Calculated properties

## Ga2O3 with an amorphous structure, O atom (of those within 4 Å) whose 1s level changes most at an O vacancy (charge 0)
r²SCAN with a full core hole results
remark: such values missed their lab check; a learned potential made the glass; some sites include a lasting rearrangement of the glass
shift in the centre of gravity of the O K-edge absorption with respect to the same atom in the absence of the defect, mean across 17 sites: -0.10 eV
O K-edge absorption centroid shift relative to the same atom without the defect, minimum over 17 sites: -0.51 eV
defect-induced shift of the O K-edge XAS centroid for the same atom (highest of 17 sites): 0.31 eV
standard deviation (1σ) of the O K-edge absorption centroid shift over 17 sites: 0.21 eV
shift of the centroid of the O K-edge absorption (relative to the same atom without the defect, mean over the 12 sites where it's bonded to 3 Ga): -0.07 eV
shift of the centroid of the O K-edge absorption (relative to the same atom without the defect, mean over the 3 sites where it's bonded to 4 Ga): -0.09 eV

## amorphous In-Ga-Zn oxide (In:Ga:Zn = 1:3:2), O atom (of those within 4 Å) whose 1s level changes most at an O vacancy (charge 0)
r²SCAN with a full core hole results
remark: such values missed their lab check; a learned potential made the glass
shift in the centre of gravity of the O K-edge absorption with respect to the same atom in the absence of the defect, mean across 16 sites: -0.02 eV
O K-edge absorption centroid shift relative to the same atom without the defect, minimum over 16 sites: -0.38 eV
defect-induced shift of the O K-edge XAS centroid for the same atom (highest of 16 sites): 0.40 eV
standard deviation (1σ) of the O K-edge absorption centroid shift over 16 sites: 0.20 eV
O K-edge absorption centroid shift relative to the same atom without the defect, averaged over the 4 sites coordinated by 2 Ga and 1 Zn: 0.10 eV
O K-edge absorption centroid shift relative to the same atom without the defect, averaged over the 3 sites coordinated by 1 Ga and 3 Zn: 0.04 eV